DFT results

| crystal | symmetry | theory | remark | energy relative to the P6322 structure [meV/atom] |
|---|---|---|---|---|
| CdI2-type SiS2 | P-3m1 | PET-MAD-S 1.6 (machine-learned potential) | doubtful: it includes the strain energy of another functional's geometry | -156.1 |